r2SCAN predicts that Mg3NbCo8 in P3m1 has a cell parameter a of 4.805 Å and a lattice parameter c of 7.830 Å.
r2SCAN gives a 2D form of LaTlI a cell parameter a of 4.738 Å and a vertical distance between the top and bottom atoms of 8.298 Å.
MACE-MPA-0 (machine-learned potential) gives Ca4CdCu3O8 in I4/mmm a transverse elastic wave velocity in the polycrystal of 3.457 km/s and a Debye temperature derived from elastic moduli of 491.8 K.
MACE-MPA-0 (machine-learned potential) predicts that a neutral Rh antisite on the Si site in EuRhAl4Si2 in P4/mmm (supercell size: 32 atoms, reference: pure elements) has an energy of formation of -1.11 eV.
HSE06 gives the HfTi3Bi2P2 (11-20) surface in P3m1 (3.7 Å thin film) (remark: doubtful: it includes the strain energy of another functional's geometry) a surface energy σ of 1.01 J m⁻².
HSE06 gives the HfIn2 (001) surface in I4_1/amd (6.7 Å thin film) (remark: doubtful: it includes the strain energy of another functional's geometry) a surface energy σ of 1.27 J m⁻².
MEAM (force field) gives the V2Pt3 (110) surface in I4/mmm (3.8 Å thin film) a surface energy σ of 2.60 J m⁻².
r2SCAN+SOC predicts that CsCl-type VTc has an average DOS within approximately ±0.2 eV of the Fermi level of 0.343 states/eV per atom and a mean Fermi velocity ⟨vF⟩ of 6.200 10⁵ m/s.
HSE06 gives TaNb3Zn12 in P-6m2 an average DOS within approximately ±0.4 eV of the Fermi level of 0.480 states/eV per atom.
PBEsol gives Nb2RuAl3 in P63/mmc a volume per atom of 15.2 A^3/atom.
r2SCAN+rVV10 gives In2TiSe3 in P2_1/m a volume per atom of 24.7 A^3/atom.
PET-MAD-S 1.6 (machine-learned potential) gives Ti5AlPb2 in I4/mcm (remark: without LO-TO splitting) a top zone-centre optical mode of 411 cm-1.
rMS-RPBEl predicts that a neutral missing Zr atom (site 2 of 2) in ZrPdAs in P6_3/mmc (supercell size: 36 atoms, reference: pure elements) (remark: doubtful: it includes the strain energy of another functional's geometry) has an energy of formation of 2.87 eV.
HSE06 gives the LaYNiCu (010) surface in Amm2 (5.6 Å thin film) a calculated electronic band gap of 0.00 eV.
r2SCAN gives the (010) surface of InAl2Sb3 in Cc (20.0 Å film) an ionisation energy of 4.95 eV.
SOGGA predicts that P substituting for C (site 3 of 3) in Hf3Zr2C3N2 in Cm (1 in 9) has an average DOS within approximately ±0.4 eV of the Fermi level of 0.237 states/eV per atom.
r2SCAN predicts that the ZrNiCuAl (11-20) surface in P-6m2 (10.3 Å thin film) has a surface energy σ of 2.06 J m⁻².
r2SCAN predicts that Y3As2Bi in P-3m1 has an E_f of -1.58 eV per atom.
PBEsol predicts that RaPtBr2Cl4 in C2 has a volume per atom of 27.7 A^3/atom.
HSE06 gives a neutral Ge antisite on the Al site in Hf3PtAl3Ge2 in P31m (supercell size: 27 atoms, reference: pure elements) (remark: doubtful: it includes the strain energy of another functional's geometry) an energy of formation of 1.07 eV.
LDA predicts that the YMoO3 (100) surface in Pnma (11.8 Å thin film) (remark: not the ground state; doubtful: it includes the strain energy of another functional's geometry) has a surface energy σ of 1.67 J m⁻².
r2SCAN predicts that the (001) surface of LaCrS3 in Pnma (19.4 Å film) has a max. atomic spin moment ms of 2.937 Bohr magnetons.
PET-OMat-S (machine-learned potential) predicts that Ga replacing Cd (next to 1 Se and 3 Te) in Cd3ZnSeTe3 in Pmm2 (1 out of 12) has an energy of substitution of 0.59 eV.
PBEsol predicts that Ag replacing Ir in SrIr2Ge2 in I4/mmm (1 out of 10) has an average DOS within approximately ±0.4 eV of the Fermi level of 0.390 states/eV per atom.
r2SCAN+rVV10 gives the (010) surface of FePt3Ni4 in Immm (3.7 Å film) (remark: doubtful: it includes the strain energy of another functional's geometry) a surface energy σ of 2.63 J m⁻².
PET-OMat-S (machine-learned potential) predicts that a neutral missing Sr atom in SrPd2Ga in P6_3/mmc (supercell size: 32 atoms, reference: pure elements) has an energy of formation of 2.88 eV.
r2SCAN predicts that In8PAs3Sb4 in R3m has a calculated highest occupied to lowest unoccupied eigenvalue gap of 0.000 eV.
SG4 gives Ni5SiSeS in Cmcm (remark: doubtful: it includes the strain energy of another functional's geometry) an E_mix (ref. Ni5SiSe2 and Ni5SiS2, both I4/mmm) of -1.096 meV/atom.
SevenNet-l3i5 (machine-learned potential) gives Zr4Zn6AlSn5 in Fmmm a bulk modulus B of 77 GPa.
PBEsol predicts that the Pt3Cu2 (10-11) surface in R-3m (9.4 Å thin film) has an average DOS within approximately ±0.2 eV of the Fermi level of 1.041 states/eV per atom.
SevenNet-0 (machine-learned potential) predicts that Br replacing O in GdCu2O4 in I4_1/a (1 out of 16) has an energy of substitution of 2.52 eV.
r2SCAN+D3(BJ)-ATM gives Ba5Se4Te in Immm a directionally averaged hole effective mass (harmonic mean) of 0.556 m0.